Simulation summary

AlY4Si3 in Pmm2 | r²SCAN | N_4d(EF) of Y in states/(eV·Y atom) 0.88 | N_3p(EF) of Al in states/(eV·Al atom) 0.30 | N_3p(EF) of Si in states/(eV·Si atom) 0.16